Within SCAN, Sc3Ge2N3O4 in #119 (remark: doubtful: it includes the strain energy of another functional's geometry) is found to have a formation energy of -1.78 eV/atom.